DFT results

## Y2In3Al3N8 (P-4, No. 81), neutral O interstitial defect, 32-atom simulation cell, with respect to the elemental phases
vdW-DF-C09 results
remark: doubtful: it includes the strain energy of another functional's geometry
formation energy: -0.78 eV

## ScZnGa5 (P4/mmm), neutral B interstitial, 28-atom cell, from the pure elements
HSE06 hybrid DFT results
remark: doubtful: it includes the strain energy of another functional's geometry
formation energy: 1.36 eV